Simulation summary

Q: What does DFT (LDA) give for 1L In2SSe2 (α-In2Se3 prototype, bottom→top S-In-Se-In-Se) (polar form: fourfold metal down, structure: reversed, fourfold metal up, lattice of the polar form) (remark: not checked against measurements)?
A: The energy relative to the polar form is 6.50 meV per 5-atom cell and the electrostatic potential step (vacuum above minus below) is 1.486 V.